Simulation summary

According to GGA-PBEsol, the band of the Si-O stretch of OH bonded to Si (mixed with the Si-O stretch of O bonded to Hf and Si; one mode per cell) at the reacting site before the step O-H* + (O)2HfCl2* → (O)3HfCl* + HCl (earlier: HfCl4 binds at O-H and loses Cl as HCl, then the grafted group loses Cl as HCl to another O-H) on OH-terminated amorphous SiO2 (4.1 OH nm⁻²) (cell area 1.5 nm²) (remark: one small patch, and a learned potential made the glass) has a mean length of the stretching bonds of 1.609 Å.
According to r2SCAN+rVV10, the reaction TiCl3* → TiCl2* + Cl* (further dissociation; following TiCl4 → TiCl3* + Cl*; the grafted Ti is bonded to two O of the surface) on unpassivated monoclinic HfO2(-111) surface (1.31 nm² surface cell) has a Bader charge of the reacting O atom at the transition state of -1.35 e, a Bader charge of the reacting Ti atom at the transition state of 2.15 e and a Bader charge of the reacting Cl atom at the transition state of -0.70 e.
According to r2SCAN+rVV10//rev-vdW-DF2, the CHCCCHC/Ir(100) adsorption system (remark: the same calculation in rev-vdW-DF2 missed its lab check) has a formation energy (against CH4(g) and H2(g)) of 5.88 eV.
According to r2SCAN ΔSCF on r2SCAN+rVV10 geometries, an O atom (in a molecule with no bond to the surface; bonded to C; accepting an H bond from O) of intact adsorbed EtCOOH on Si(100)-2×1 surface saturated with H–Si–Si–OH dimers, all oriented the same way within a row (adsorbed at an areal density of 0.85/nm²) (remark: the surface is metastable, as it has a lower form; at best metastable, as a reacted form is lower) has a core-level O 1s binding energy (from the vacuum level of the adsorbate-free surface, calibrated to one measured line) of 536.59 eV.